DFT results

Within HISS, Ca<sub>6</sub>SeTe<sub>5</sub> (C2/m, No. 12) is found to have a calculated VBM–CBM gap of 2.72 eV.